Simulation summary

Formula, System, Functional, Remark, Result
SnH⁻ formation by electron attachment to gas-phase Sn(O)H with loss of a neutral oxygen atom, -, PBE0-D3(BJ)//ωB97X-D3(BJ), not checked against measurements, thermodynamic threshold energy at 0 K 2.35 eV
β-Si3N4, Re on the Si site, HSE06, "spin-orbit coupling matters here, and is left out; less sure for a partly filled d or f shell; a charge may not be stable; an unsure finite-size correction; the carriers may be the host's own; the host's gap may be too narrow", charge-state transition level (4−/5−) referenced to the VBM 5.76 eV; charge-state transition level (4−/5−) under the CBM 0.01 eV